Calculated properties

ZnS (zinc monosulfide) (space group P6_3mc), [1-100], [0001] shear strain component = +3.38% / PBE / directional harmonic mean hole mass ⟨1/mh*⟩⁻¹ 0.414 m₀ / strain energy per atom 2.076 meV/atom / σ_shear 0.972 GPa; vs experiment: unstrained ZnS (phase not stated): hole mass = 0.59 m_e
CdHgZn3S5 (space group R3m), -1.6% biaxial strain in the (0001) plane / r2SCAN / directional harmonic mean hole mass ⟨1/mh*⟩⁻¹ 0.445 m₀ / strain energy per atom 4.395 meV/atom / mean in-plane stress σ∥ (positive = tensile) -1.954 GPa
GaAlAs2 (space group Cm), +1.6% strain along the [100] axis, no transverse cell relaxation / PBEsol / directional harmonic mean hole mass ⟨1/mh*⟩⁻¹ 0.144 m₀ / strain energy per atom 2.452 meV/atom / uniaxial stress σ (positive in tension) 2.160 GPa
MoAsF (space group R3m) / r2SCAN (remark: doubtful) / directional harmonic mean hole mass ⟨1/mh*⟩⁻¹ 1.640 m₀
Tl2PbSnF6 (space group P4/mmm) / LDA / directional harmonic mean hole mass ⟨1/mh*⟩⁻¹ 0.261 m₀
Pb4Nb2O9 (space group P-3m1), P = 8 GPa / SCAN / directional harmonic mean hole mass ⟨1/mh*⟩⁻¹ 1.635 m₀
WMo3S3Te5 (space group Pm), +1.6% (001) biaxial strain / r2SCAN / directional harmonic mean hole mass ⟨1/mh*⟩⁻¹ 1.311 m₀
39R-carborundum, +3% (0001) biaxial strain / PBEsol / directional harmonic mean hole mass ⟨1/mh*⟩⁻¹ 0.508 m₀ / strain energy per atom 32.23 meV/atom / mean in-plane stress σ∥ (positive = tensile) 15.74 GPa; vs experiment: unstrained SiC (phase not stated): hole mass = 1 m_e (mean value)
Ca2TiGeO6 (space group P4/mmm) / PBE / directional harmonic mean hole mass ⟨1/mh*⟩⁻¹ 1.124 m₀
WMo2S6 (space group P3m1), under uniaxial strain of -1% in the [11-20] direction / PBE+D3(BJ) / directional harmonic mean hole mass ⟨1/mh*⟩⁻¹ 0.702 m₀ / strain energy per atom 1.315 meV/atom / uniaxial stress σ (positive in tension) -2.328 GPa
hexagonal lanthanum sesquioxide (space group P-3m1), under uniaxial strain of -2% in the [0001] direction / PBE+D3(BJ) (remark: doubtful) / directional harmonic mean hole mass ⟨1/mh*⟩⁻¹ 1.797 m₀
Li2Cu2NCl (space group Immm), (010)-plane biaxial strain: +1.5%, cell clamped out of plane / r2SCAN (remark: doubtful) / directional harmonic mean hole mass ⟨1/mh*⟩⁻¹ 1.531 m₀
InGa6ScN8 (space group P-42m) / PBE / directional harmonic mean hole mass ⟨1/mh*⟩⁻¹ 1.652 m₀
Pb2HfTiO6 (space group Pmm2), -1.2% (100) biaxial strain / PBE / directional harmonic mean hole mass ⟨1/mh*⟩⁻¹ 0.532 m₀
Sc2In3AlN6 (space group Pmm2) / PBEsol / directional harmonic mean hole mass ⟨1/mh*⟩⁻¹ 0.477 m₀
HfZrGe2O8 (space group P2), lattice fixed to that of HfZrTi2O8 / PBE (remark: doubtful) / directional harmonic mean hole mass ⟨1/mh*⟩⁻¹ 3.089 m₀
Hf2ZrS3Se3 (space group P3m1) / r2SCAN+D3(BJ) / directional harmonic mean hole mass ⟨1/mh*⟩⁻¹ 0.280 m₀
CdZn4Se5 (space group R3m) / PBEsol / directional harmonic mean hole mass ⟨1/mh*⟩⁻¹ 0.274 m₀
YTeI, atomically thin sheet, lattice fixed to that of BiTeI / PW91 / directional harmonic mean hole mass ⟨1/mh*⟩⁻¹ 0.614 m₀
delafossite CuYO2 (space group R-3m), [0001], [1-100] shear strain component = +2.25% / PBEsol (remark: doubtful) / directional harmonic mean hole mass ⟨1/mh*⟩⁻¹ 1.609 m₀
CdZnS2 (space group R3m), -1.6% uniaxial strain along [0001] / PBEsol / directional harmonic mean hole mass ⟨1/mh*⟩⁻¹ 0.326 m₀ / strain energy per atom 1.769 meV/atom / uniaxial stress σ (positive in tension) -1.474 GPa
cubic barium metatitanate (space group Pm-3m) / LDA (remark: doubtful) / directional harmonic mean hole mass ⟨1/mh*⟩⁻¹ 1.088 m₀
Ga7AlP3As5 (space group Pm), -2% (001) biaxial strain / PBEsol / directional harmonic mean hole mass ⟨1/mh*⟩⁻¹ 0.162 m₀ / strain energy per atom 10.10 meV/atom / mean in-plane stress σ∥ (positive = tensile) -3.717 GPa
AuGaF4 (space group Cmmm) / r2SCAN+D3(BJ) (remark: doubtful) / directional harmonic mean hole mass ⟨1/mh*⟩⁻¹ 1.843 m₀
Li4SiGeO6 (space group Cm) / PBEsol / directional harmonic mean hole mass ⟨1/mh*⟩⁻¹ 2.565 m₀
Sn2Ge2SSe2Te (space group Pm), P = 1.5 GPa / rev-vdW-DF2 (remark: doubtful: the gap is so narrow that the bands may be inverted) / directional harmonic mean hole mass ⟨1/mh*⟩⁻¹ 0.426 m₀
ScInN2 (space group R-3m) / revPBE / directional harmonic mean hole mass ⟨1/mh*⟩⁻¹ 0.425 m₀
NaAlTe2 (space group I4/mcm) / PBE+D4 (remark: doubtful) / directional harmonic mean hole mass ⟨1/mh*⟩⁻¹ 0.487 m₀
NaLaHf2O6 (space group I-42m), +2% strain along the [001] axis, no transverse cell relaxation / PBEsol / directional harmonic mean hole mass ⟨1/mh*⟩⁻¹ 1.176 m₀ / uniaxial stress σ (positive in tension) 6.633 GPa
In2GaAl3N6 (space group Cm), -1.2% (001) biaxial strain / PBE (remark: doubtful) / directional harmonic mean hole mass ⟨1/mh*⟩⁻¹ 1.121 m₀
MgZnGe2O6 (space group R3) / LDA / directional harmonic mean hole mass ⟨1/mh*⟩⁻¹ 2.148 m₀
double perovskite Cs2NaLuCl6 / r2SCAN (remark: doubtful) / directional harmonic mean hole mass ⟨1/mh*⟩⁻¹ 1.765 m₀